Simulation summary

1. ordered Ag3In0.5Al0.5 in P4/mmm, lead incorporated on the silver sublattice (next to 8 Ag, 2 Al and 2 In), 1 out of 24: HSE06 DOS near E_F (about ±0.4 eV) 0.251 states/eV per atom
2. V3Mo2Ru in Cmmm: r2SCAN DOS near E_F (about ±0.4 eV) 0.573 states/eV per atom
3. fluorite-type NiSi2: HISS DOS near E_F (about ±0.4 eV) 0.228 states/eV per atom
4. Nb2ZnAl3 in P6_3/mmc, lithium incorporated on the zinc sublattice, 1 out of 6: HISS DOS near E_F (about ±0.4 eV) 0.268 states/eV per atom
5. TaRu2Rh in P4/mmm, neutral antisite rhodium on the tantalum sublattice, calculated in a cell of 32 atoms: PBEsol DOS near E_F (about ±0.4 eV) 0.942 states/eV per atom
6. Ti2CrPt2CuAl2 in P-4m2, Zr substituting for Ti, 1 in 8: HSE06 DOS near E_F (about ±0.4 eV) 0.269 states/eV per atom
7. θ-TaN in P-6m2, Re substituting for Ta, 1 in 18: PBEsol DOS near E_F (about ±0.4 eV) 0.156 states/eV per atom
8. Cu6Zn5Ge in P2/m, nickel incorporated on the copper sublattice (next to 4 Cu, 2 Ge and 6 Zn), 1 out of 12: r2SCAN+rVV10 DOS near E_F (about ±0.4 eV) 0.236 states/eV per atom